Calculated properties

[optB86b-vdW on r²SCAN geometries] WC (space group P-6m2), Fe on W's site: magnetic moment of Fe = 0 μB
[PBEsol on r²SCAN geometries] Ni2Al3 (space group P-3m1), Fe on Ni's site: magnetic moment of Fe = 0 μB
[RPBE on r²SCAN geometries] TiC (space group Fm-3m), Fe migration by the vacancy mechanism, on C's site, paired with a vacancy of C: magnetic moment of Fe (in the lowest state) = 0.84 μB
[optB86b-vdW on r²SCAN geometries] Si3Ti5 (space group P63/mcm, #193), Fe substituting for Ti (FeTi), most favorable crystallographically distinct site: magnetic moment of Fe = 0.86 μB
[optB86b-vdW on r²SCAN geometries] Mo3Si (space group Pm-3n), Fe migration by the vacancy mechanism, on Mo's site, paired with a vacancy of Mo: magnetic moment of Fe (in the lowest state) = 1.11 μB
[RPBE on r²SCAN geometries] Si2Ta (space group P6222, #180), Fe diffusing by the vacancy mechanism, occupying the Ta lattice site, associated with a missing Ta atom: magnetic moment of Fe (in the lowest state) = 0 μB